{"compound": "1T-PtS2", "space_group": "P-3m1", "system": "+6.75% shear strain between [11-20] and [0001]", "method": "r2SCAN+D3(BJ)", "computed band gap [eV]": 0.6, "experimental value": "unstrained PtS2 (P-3m1): band gap 0.95 eV (layer-type structure)"}
{"compound": "Al₂Co₂Ir₂MnHf", "space_group": "No. 115", "method": "GGA-PBEsol", "computed band gap [eV]": 0.0}
{"compound": "ordered Sn₀.₂Ge₀.₈S", "space_group": "No. 12", "system": "on the lattice of SnGe4Se5", "method": "HSE", "computed band gap [eV]": 0.4}
{"compound": "SnTi₃O₈", "space_group": "No. 3", "system": "+1.5% uniaxial strain along [100], other dimensions held", "method": "LDA", "computed band gap [eV]": 2.2}
{"compound": "CoNbHfSi₂", "space_group": "No. 12", "system": "+3% biaxial strain in the (010) plane", "method": "r²SCAN", "computed band gap [eV]": 0.0}
{"compound": "PtSrP₆", "space_group": "No. 12", "method": "AM05", "computed band gap [eV]": 0.1}
{"compound": "CBrN", "space_group": "Pmmn", "method": "HSE06+D3(BJ)", "computed band gap [eV]": 6.1}
{"compound": "ordered Mg₀.₂₅Cd₀.₇₅Te", "space_group": "No. 115", "method": "r²SCAN", "computed band gap [eV]": 1.5}
{"compound": "SnBa₄Ge₃O₁₂", "space_group": "No. 1", "system": "-2% biaxial strain in the (001) plane", "method": "HSE", "computed band gap [eV]": 4.7}
{"compound": "NbHf₃C₂Si₂", "space_group": "No. 156", "method": "r²SCAN", "computed band gap [eV]": 0.0}
{"compound": "ordered Sr₀.₅Ca₀.₅Te₂", "space_group": "No. 125", "method": "LAK", "computed band gap [eV]": 0.7}
{"compound": "VCrCa₂O₆", "space_group": "No. 12", "system": "on the lattice of Ca2CrTaO6", "method": "HSE", "computed band gap [eV]": 2.1}